DFT results

We ran SOGGA on CrPd8 in I4/mmm, no. 139 (remark: not the ground state) and found that its electronic DOS in a window of about ±0.2 eV centered on the Fermi energy is 1.701 states/eV per atom, its spin polarisation near the Fermi level is 40.28 % and its highest spin moment of any atom is 2.719 μ_B.

Experimentally, MnPd2In (Fm-3m) has an ordered moment of 4.3 μB (cubic, for Mn, 4.2 K). We ran r2SCAN on MnPd2In in Fm-3m, no. 225 and found that its electronic DOS in a window of about ±0.2 eV centered on the Fermi energy is 0.408 states/eV per atom, its mean Fermi velocity ⟨vF⟩ is 8.581 10⁵ m/s, its spin polarisation near the Fermi level is -17.30 % and its highest spin moment of any atom is 4.311 μ_B.

When the (1 1 0) La2O surface in P4/mmm, no. 123 (5.1 Å thick film) is calculated with BEEF-vdW, the electronic DOS in a window of about ±0.2 eV centered on the Fermi energy is 1.125 states/eV per atom.

When the (0001) Mg4NiCu2 surface in R-3m, no. 166 (7.0 Å thick film) is calculated with HISS, the electronic DOS in a window of about ±0.2 eV centered on the Fermi energy is 0.486 states/eV per atom.

We ran PBEsol on the (1 1 0) Ca2Ag surface in Pnma, no. 62 (7.1 Å thick film) and found that its electronic DOS in a window of about ±0.2 eV centered on the Fermi energy is 0.834 states/eV per atom.

We ran PBEsol on a (10-11) film of Mg2LaAs2 (thickness ≈ 10 Å, indices referred to the ordered cell) and found that its electronic DOS in a window of about ±0.2 eV centered on the Fermi energy is 0.470 states/eV per atom.

When the (10-10) TaIrRh surface in P6_3/mmc, no. 194 (15.2 Å thick film) is calculated with rMS-RPBEl, the electronic DOS in a window of about ±0.2 eV centered on the Fermi energy is 0.663 states/eV per atom.

When the (1 0 0) Zr4TiIn3 surface in I4/mmm, no. 139 (6.5 Å thick film) is calculated with LDA, the electronic DOS in a window of about ±0.2 eV centered on the Fermi energy is 1.408 states/eV per atom.

We ran MS0 on ThIrAl in P-62m and found that its electronic DOS in a window of about ±0.2 eV centered on the Fermi energy is 0.565 states/eV per atom.

We ran PBEsol on a (10-11) film of MgSnP (roughly 8 angstroms thick, using the ordered phase's crystallographic axes, outermost tin atoms replaced by lead) and found that its electronic DOS in a window of about ±0.2 eV centered on the Fermi energy is 0.503 states/eV per atom.

We ran r2SCAN on the (0001) surface plane of iron (Fe) in R-3m, no. 166 (7.7 Å thick film) and found that its electronic DOS in a window of about ±0.2 eV centered on the Fermi energy is 1.077 states/eV per atom, its spin polarisation near the Fermi level is -75.15 % and its highest spin moment of any atom is 2.804 μ_B.

When the (0 1 0) La3Ru2Cu4 surface in C2/m, no. 12 (6.3 Å thick film) is calculated with r2SCAN, the electronic DOS in a window of about ±0.2 eV centered on the Fermi energy is 0.567 states/eV per atom.

We ran r2SCAN on the (10-11) surface of corundum-type V2O3 in R-3c (4.0 Å film) and found that its electronic DOS in a window of about ±0.2 eV centered on the Fermi energy is 0.251 states/eV per atom, its spin polarisation near the Fermi level is 99.31 % and its highest spin moment of any atom is 1.319 μ_B.

We ran LDA on Pt4Pd3 in Immm, no. 71 and found that its electronic DOS in a window of about ±0.2 eV centered on the Fermi energy is 1.992 states/eV per atom.

When a (001) film of scandium monogermanide (ScGe) (~10 Å thick, outermost Sc replaced by Zr) is calculated with HSE06, the electronic DOS in a window of about ±0.2 eV centered on the Fermi energy is 0.330 states/eV per atom.

We ran BEEF-vdW on the (1 0 0) YScSn surface in P4/nmm, no. 129 (10.9 Å thick film) and found that its electronic DOS in a window of about ±0.2 eV centered on the Fermi energy is 1.282 states/eV per atom.